Simulation summary

When a near-interface N dangling bond back-bonded to three Ga atoms in Al2O3/Al0.25Ga0.75N(0001) (1.2 Å from the Al2O3/N-face Al0.25Ga0.75N(000-1) interface (interface 2), on the Al0.25Ga0.75N side) is calculated with HSE06 (remark: one site in one model; this method failed its lab check on Si and SiC), the thermodynamic charge-state transition energy (0/-1) from the valence band top of Al0.25Ga0.75N is 1.53 eV. We ran HISS on an N dangling bond (backed by two Si) near the interface of Si3N4 on the polar faces of Al0.25Ga0.75N (3.3 Å into the amorphous Si3N4 from interface 1, the metal face, (0001), of Al0.25Ga0.75N against Si3N4) (remark: one site in one model; the defect moves or rebonds away from this site; the same calculation in HSE06 missed its lab check) and found that its thermodynamic charge-state transition energy (0/-1) from the valence band top of Al0.25Ga0.75N is 1.28 eV. We ran HSE06 on an N vacancy near the heterointerface of Al0.25Ga0.75N grown pseudomorphically on GaN(0001) (0.9 Å inside GaN from its N-polar (000-1) interface with Al0.25Ga0.75N (interface 2), bonded to 1 Al and 3 Ga) (remark: one site in one model; a metastable level; this method missed its lab check) and found that its thermodynamic charge-state transition energy (+2/+1) from the valence band top of Al0.25Ga0.75N is 0.64 eV and its (+2/+1) charge transition level below the CBM of Al0.25Ga0.75N is 3.08 eV. When an N dangling bond (backed by three Ga) near the interface of SiO2 on the polar faces of Al0.25Ga0.75N (1.1 Å into the Al0.25Ga0.75N from interface 2, the N face, (000-1), of Al0.25Ga0.75N against SiO2) is calculated with r2SCAN (remark: one site in one model; the same calculation in HSE06 failed its lab check on Si and SiC), the thermodynamic charge-state transition energy (0/-1) from the valence band top of Al0.25Ga0.75N is 1.49 eV.